DFT results

Calculations on tetragonal V2Ag3Zn (P4/mmm, tetragonal) (same cell size and shape as V2Pt3Zn) with DFT (r2SCAN) yield a ⟨d_NN⟩ of 2.686 Å and a ⟨d⟩ from the Ag site to its 12 NNs of 2.710 Å.
With DFT (PBEsol), we obtain for cubic TaW2Nb (F-43m, cubic) (same cell size and shape as TaW2Mo) a ⟨d_NN⟩ of 2.750 Å and a ⟨d⟩ from the Nb site to its 8 NNs of 2.750 Å.
Calculations on cubic Ni3AgN (Pm-3m, cubic) (+3% biaxial strain in (001), no Poisson relaxation) with DFT (r2SCAN) yield a ⟨d_NN⟩ of 2.084 Å, a shortest Ag–X distance (X in the first shell) of 2.722 Å and a longest Ag bond length in the first coordination shell of 2.762 Å.
With DFT (r2SCAN), we obtain for tetragonal IrNiIn4 (P4/mmm, tetragonal) (same cell size and shape as IrNiSn4) a ⟨d_NN⟩ of 2.708 Å and a ⟨d⟩ from the In site to its 10 NNs of 2.976 Å.
Calculations on monoclinic BaSrGe4As4 (P2/m, monoclinic) (same cell size and shape as BaSrGe4P4) with r²SCAN+rVV10 yield a ⟨d_NN⟩ of 2.657 Å and a ⟨d⟩ from the As site to its 3 NNs of 2.554 Å.
With DFT (r2SCAN), we obtain for W4V2CN (P-3m1) (on the lattice of Ti4V2CN) a ⟨d_NN⟩ of 2.290 Å and a ⟨d⟩ from the W site to its 3 NNs of 2.129 Å.
Calculations on CdInNO (Pmc21) (on the lattice of ZnInNO) with DFT (r2SCAN) yield a ⟨d_NN⟩ of 2.051 Å and a ⟨d⟩ from the Cd site to its 4 NNs of 2.123 Å.
Calculations on tetragonal La2GaSi2 (P4/mbm, tetragonal) (same cell size and shape as Y2GaSi2) with DFT (r2SCAN) yield a ⟨d_NN⟩ of 2.647 Å and a ⟨d⟩ from the La site to its 15 NNs of 3.274 Å.
With DFT (r2SCAN), we obtain for ZnAl2B6 (P6/mmm) (on the lattice of MgAl2B6) a ⟨d_NN⟩ of 1.947 Å and a ⟨d⟩ from the Zn site to its 12 NNs of 2.408 Å.
Calculations on trigonal GaAl2N3 (P3m1, trigonal) (+2% biaxial strain in (0001), no Poisson relaxation) with DFT (r2SCAN) yield a ⟨d_NN⟩ of 1.914 Å, a shortest Ga–X distance (X in the first shell) of 1.958 Å and a longest Ga bond length in the first coordination shell of 1.974 Å.
Calculations on tetragonal Fr2MoOBr5 (I4mm, tetragonal) (same cell size and shape as Fr2MoOCl5) with hybrid DFT (HSE06) yield a ⟨d_NN⟩ of 2.639 Å and a d_avg (Br site to first-shell neighbours) of 2.586 Å.
Calculations on L12 Pt3In (Pm-3m, cubic) (+3.6% strain along the [001] axis, no transverse cell relaxation) with DFT (r2SCAN) yield a ⟨d_NN⟩ of 2.838 Å, a shortest In–X distance (X in the first shell) of 2.838 Å and a longest In bond length in the first coordination shell of 2.890 Å.
Calculations on monoclinic W10AgAu (C2/m, monoclinic) (same cell size and shape as Ta10AgAu) with DFT (PBEsol) yield a ⟨d_NN⟩ of 2.730 Å and a ⟨d⟩ from the W site to its 14 NNs of 3.020 Å.
Calculations on Al3P2As (C2/m) (on the lattice of Ga3P2As) with DFT (PBEsol) yield a ⟨d_NN⟩ of 2.319 Å and a ⟨d⟩ from the Al site to its 4 NNs of 2.425 Å.
With DFT (r2SCAN), we obtain for CaSn2Se3 (Immm) (+1.5% shear strain between [001] and [010]) (remark: doubtful: the cell may not be fully relaxed) a ⟨d_NN⟩ of 2.984 Å, a shortest Se–X distance (X in the first shell) of 2.977 Å and a longest Se bond length in the first coordination shell of 3.052 Å.
With DFT (r2SCAN), we obtain for tetragonal CaSc2Se4 (I422, tetragonal) (same cell size and shape as CaAl2Se4) a ⟨d_NN⟩ of 2.624 Å and a ⟨d⟩ from the Sc site to its 4 NNs of 2.534 Å.